compound & case & functional & Ir(center)–N(ligand) distance [Å] & N–Ir–N valence angle [degrees] \\
\hline
gaseous Ir(NMe2)2 & name: bis(dimethylamido)iridium & ωB97X-D3(BJ) & 1.881 & 178 \\